Within r2SCAN, the fluorine-oxygen complex with each atom occupying its own nickel vacancy in an off-centre position in NiAl in #221 (CsCl structure, 108-atom host supercell) (remark: not checked against measurements; may include binding to the vacancies beside the guests; the two sharing one site, which wasn't tried, may be lower; the interaction reaches far, so further shells and periodic images may matter) is found to have an E$_{b}$ of the most stable configuration found (E$_{b}$ > 0 for attraction) of 1.189 eV.

A pair of substitutional copper (replacing cobalt) and interstitial carbon atoms in Co in #225 (supercell with 108 lattice sites) was studied in PBEsol on rescaled r2SCAN geometries (remark: not checked against measurements), where its E$_{b}$ of the most stable configuration found (E$_{b}$ > 0 for attraction) equals 0.047 eV.

one Se atom on free-standing monolayer h-BN with a 21.8° tilt boundary of pentagons and heptagons, with N-N bonds (the relaxed defect's two sides differ, and one is called the upper) was studied in RPBE-D3(0) on r2SCAN+rVV10 geometries (remark: barely checked against measurements), where its E$_{b}$ (most stable site, vs. free atom, positive when bound) equals 1.46 eV and its ΔE$_{trap}$ at the deepest site (relative to a pristine-sheet adatom, negative if trapped) equals -1.06 eV.

Within rev-vdW-DF2 on r2SCAN+rVV10 geometries, one Sc atom on substrate-free monolayer 1H-MoTe$_{2}$ with an isolated O_Te point defect in the top Te sublayer (remark: the same calculation in r2SCAN+rVV10 missed its lab check; at its deepest site the atom has taken the place of one Mo, which it pushed off) is found to have an adsorption energy at the most stable site, relative to the isolated atom (positive = bound) of 4.49 eV and an energy of the most strongly bound site measured from the adatom state on the pristine sheet of -2.78 eV.

single Re atom on suspended single-layer 1H-MoSe$_{2}$ with one V_Se in the top face was studied in RPBE on r2SCAN+rVV10 geometries (remark: the same calculation in r2SCAN+rVV10 missed its lab check), where its adsorption energy at the most stable site, relative to the isolated atom (positive = bound) equals 3.81 eV and its energy of the most strongly bound site measured from the adatom state on the pristine sheet equals -3.24 eV.

Within PBEsol on rescaled r2SCAN geometries, a pair of substitutional titanium (replacing rhodium) and interstitial oxygen atoms in Rh in #225 (108-site supercell, pair distance 1.87 Å, no shared host neighbors, O coordinated to 3 Rh) (remark: not checked against measurements; the interaction reaches far, so further shells and periodic images may matter) is found to have a binding energy of the complex (positive if association is favoured) of 0.848 eV.

The Ti-Cl complex (substitutional Ti and off-center substitutional Cl on two Ru sites) in Ru in #194 (supercell with 96 lattice sites) was studied in PBEsol on rescaled r2SCAN geometries (remark: the same calculation in r2SCAN missed its lab check on indium's pairs in Cu and Ag; may include binding to the vacancy beside Cl), where its E$_{b}$ of the most stable configuration found (E$_{b}$ > 0 for attraction) equals 0.355 eV.

Within rev-vdW-DF2 on r2SCAN+rVV10 geometries, one O atom on free-standing graphene with a four-atom hole (one C and its three neighbours) whose 6 rim atoms each carry one H (remark: barely checked against measurements) is found to have an E$_{b}$ (most stable site, vs. free atom, positive when bound) of 5.11 eV, a deepest-site energy with respect to half an O$_{2}$ molecule of -2.04 eV and a ΔE$_{trap}$ at the deepest site (relative to a pristine-sheet adatom, negative if trapped) of -2.93 eV.

Within rev-vdW-DF2 on r2SCAN+rVV10 geometries, one Se atom on free-standing monolayer 1H-WSe2 with two Se vacancies, one in each face and as close as they can be (remark: barely checked against measurements) is found to have an E$_{b}$ (most stable site, vs. free atom, positive when bound) of 5.09 eV and a ΔE$_{trap}$ at the deepest site (relative to a pristine-sheet adatom, negative if trapped) of -3.65 eV.

Within r2SCAN, the C-N pair (interstitial C and interstitial N) in Mo in Im-3m (108-site supercell) (remark: not checked against measurements; the interaction reaches far, so further shells and periodic images may matter) is found to have an E$_{b}$ of the most stable configuration found (E$_{b}$ > 0 for attraction) of 0.374 eV.

A pair of Ti atoms, each substituting for Al, in RuAl in #221 (CsCl structure, supercell of 108 lattice sites, interatomic distance 5.20 Å, site-to-site distance 5.17 Å, 1 shared host neighbour(s)) was studied in RPBE on rescaled r2SCAN geometries (remark: not checked against measurements), where its binding energy of the complex (positive if association is favoured) equals -0.037 eV.

The interstitial-substitutional H-O pair, with O replacing Ni and displaced from the ideal lattice site, in NiSi in #62 (MnP structure, 96-atom host supercell) was studied in r2SCAN (remark: not checked against measurements; may include binding to the vacancy beside O), where its E$_{b}$ of the most stable configuration found (E$_{b}$ > 0 for attraction) equals 0.461 eV.

one Ca atom on free-standing graphene with a divacancy whose 4 rim atoms are replaced by N and O in turn was studied in HSE06+rVV10 on r2SCAN+rVV10 geometries (remark: the same calculation in r2SCAN+rVV10 missed its lab check), where its adsorption energy at the most stable site, relative to the isolated atom (positive = bound) equals 4.05 eV, its E$_{TS}$ − E$_{free}$ atom for penetration through the sheet equals -2.41 eV, its energy of the most strongly bound site measured from the adatom state on the pristine sheet equals -3.14 eV and its energy relative to an adatom on the pristine sheet at the transition state for passing through equals -1.51 eV.

Within r2SCAN+rVV10, Sr adatom on suspended single-layer 1H-MoS$_{2}$ with a single Re_Mo substitution (remark: this method missed its lab check) is found to have an adsorption energy at the most stable site, relative to the isolated atom (positive = bound) of 2.14 eV, an E$_{TS}$ − E$_{free}$ atom for penetration through the sheet of 5.62 eV, an energy at the most stable site relative to bulk Sr of -0.16 eV, a transition-state energy for passing through the sheet, relative to bulk Sr of 7.59 eV, an energy of the most strongly bound site measured from the adatom state on the pristine sheet of -0.38 eV and an energy relative to an adatom on the pristine sheet at the transition state for passing through of 7.37 eV.

The Mn-C pair (Mn on Cu's site and interstitial C) in CuAl2 in I4/mcm (θ phase structure, 96-site supercell, 5.69 Å apart, sharing no host neighbours, C beside 4 Al) was studied in r2SCAN (remark: not checked against measurements; the functionals find different magnetic states; may not be converged with the k-mesh), where its binding energy of the complex (positive if association is favoured) equals -0.028 eV.

one Br atom on free-standing graphene with a divacancy was studied in rev-vdW-DF2 on r2SCAN+rVV10 geometries (remark: barely checked against measurements), where its E$_{b}$ (most stable site, vs. free atom, positive when bound) equals 1.16 eV, its deepest-site energy with respect to half a Br$_{2}$ molecule equals 0.08 eV and its ΔE$_{trap}$ at the deepest site (relative to a pristine-sheet adatom, negative if trapped) equals -0.30 eV.

A pair of substitutional titanium (replacing iridium) and interstitial hydrogen atoms in Ir in #225 (4.30 Å pair in a 108-site cell, 1 host atom common to both first shells, H–Ir coordination number 6) was studied in RPBE on rescaled r2SCAN geometries (remark: not checked against measurements), where its binding energy of the complex (positive if association is favoured) equals 0.034 eV.

Within RPBE on rescaled r2SCAN geometries, the Ni_Cu–Cl_Cu defect pair in Cu in #225 (4.41 Å pair in a 108-site cell, parent sites 4.37 Å apart, 2 host atoms common to both first shells) (remark: the same calculation in r2SCAN missed its lab check on indium's pairs in Cu and Ag) is found to have a binding energy of the complex (positive if association is favoured) of 0.009 eV.

Within r2SCAN+rVV10, one C atom on free-standing monolayer H-phase WSe$_{2}$ with the closest cross-face pair of Se vacancies (remark: barely checked against measurements) is found to have an E$_{b}$ (most stable site, vs. free atom, positive when bound) of 8.23 eV.

one Ga atom on free-standing monolayer 1H-MoS2 with O in place of both S atoms of one column was studied in rev-vdW-DF2 on r2SCAN+rVV10 geometries (remark: the same calculation in r2SCAN+rVV10 missed its lab check), where its adsorption energy at the most stable site, relative to the isolated atom (positive = bound) equals 1.72 eV, its E$_{TS}$ − E$_{free}$ atom for penetration through the sheet equals 3.31 eV, its energy of the most strongly bound site measured from the adatom state on the pristine sheet equals -0.41 eV and its energy relative to an adatom on the pristine sheet at the transition state for passing through equals 4.62 eV.

Within rev-vdW-DF2 on r2SCAN+rVV10 geometries, Ca adatom on a free-standing 1T-PtS$_{2}$ monolayer containing a single top-layer S vacancy (remark: the same calculation in r2SCAN+rVV10 missed its lab check) is found to have an adsorption energy at the most stable site, relative to the isolated atom (positive = bound) of 3.95 eV, an E$_{TS}$ − E$_{free}$ atom for penetration through the sheet of -1.58 eV, an energy of the most strongly bound site measured from the adatom state on the pristine sheet of -1.30 eV and an energy relative to an adatom on the pristine sheet at the transition state for passing through of 1.06 eV.

Within HSE06+rVV10 on r2SCAN+rVV10 geometries, single Cr atom on freestanding pristine monolayer PtS$_{2}$ in the 1T phase (remark: the same calculation in r2SCAN+rVV10 missed its lab check; at its deepest site the atom has taken the place of one Pt, which it pushed off) is found to have an adsorption energy at the most stable site, relative to the isolated atom (positive = bound) of 2.08 eV.